Simulation summary

Task: estimate the r²SCAN with HSE06 band edges result for an O interstitial in hexagonal Y2O2S.
Answer: 0–0 transition energy for electron capture starting from charge state +1 3.87 eV, reorganisation energy λ for electron capture by a centre of charge +1 0.84 eV, average phonon energy ⟨ħω⟩ for electron trapping at a defect of charge +1 41 meV, lower-bound estimate of the Huang–Rhys parameter S for electron trapping in charge state +1 20.7, classical nonradiative multiphonon (NMP) barrier for electron capture in charge state +1 2.72 eV and free-to-bound emission peak (radiative electron capture, initial q = +1) 3.03 eV